{"formula": "YAgAl", "sg": "P-62m", "xc": "r2SCAN meta-GGA", "formation enthalpy [eV/atom]": -0.46}
{"formula": "orthorhombic Sr3Al2SnGe", "sg": "Imm2, No. 44", "xc": "r2SCAN meta-GGA", "formation enthalpy [eV/atom]": -0.60}
{"formula": "monoclinic Ba4Pb2Bi5", "sg": "P2/m, No. 10", "xc": "r2SCAN+rVV10+SOC", "remark": "doubtful: it includes the strain energy of another functional's geometry", "formation enthalpy [eV/atom]": -0.82}
{"formula": "monoclinic FrGaS2", "sg": "C2/c, No. 15", "xc": "DFT (PBEsol)", "formation enthalpy [eV/atom]": -1.05}
{"formula": "hexagonal Pt2SnBi", "sg": "P-6m2, No. 187", "xc": "SevenNet-l3i5 (machine-learned potential)", "formation enthalpy [eV/atom]": -0.41}
{"formula": "HgTlCl", "sg": "P4/nmm", "xc": "WC", "remark": "doubtful: it includes the strain energy of another functional's geometry", "formation enthalpy [eV/atom]": -0.58}
{"formula": "tetragonal LaNiN", "sg": "P42/mmc, No. 131", "xc": "r2SCAN+rVV10", "formation enthalpy [eV/atom]": -0.99}
{"formula": "triclinic Li6TaNbO8", "sg": "P-1, No. 2", "xc": "MS-B86bl", "remark": "doubtful: it includes the strain energy of another functional's geometry", "formation enthalpy [eV/atom]": -2.32}
{"formula": "orthorhombic Sr2CaIr", "sg": "Pnma, No. 62", "xc": "vdW-DF3-opt1", "remark": "doubtful: it includes the strain energy of another functional's geometry", "formation enthalpy [eV/atom]": -0.26}
{"formula": "monoclinic CsRbAg6Se4", "sg": "Cm, No. 8", "xc": "HSE06 hybrid DFT", "formation enthalpy [eV/atom]": -0.53}
{"formula": "Hf2PtS4Se2", "sg": "P3m1", "xc": "HSE06+D3(BJ)", "formation enthalpy [eV/atom]": -1.35}
{"formula": "GdGa3O6", "sg": "C2/m", "xc": "MS1", "formation enthalpy [eV/atom]": -2.28}
{"formula": "YAlC", "sg": "Cmcm", "xc": "HSE06 hybrid DFT", "remark": "doubtful: it includes the strain energy of another functional's geometry", "formation enthalpy [eV/atom]": -0.51}
{"formula": "monoclinic Ca2Mg3Au2Ga", "sg": "Cm, No. 8", "xc": "SOGGA", "remark": "doubtful: it includes the strain energy of another functional's geometry", "formation enthalpy [eV/atom]": -0.49}
{"formula": "orthorhombic Pd3Se", "sg": "Cmcm, No. 63", "xc": "r2SCAN+SOC", "remark": "doubtful: it includes the strain energy of another functional's geometry", "formation enthalpy [eV/atom]": -0.19}
{"formula": "monoclinic YBiO4", "sg": "P2/c, No. 13", "xc": "HSE06 hybrid DFT", "formation enthalpy [eV/atom]": -2.02}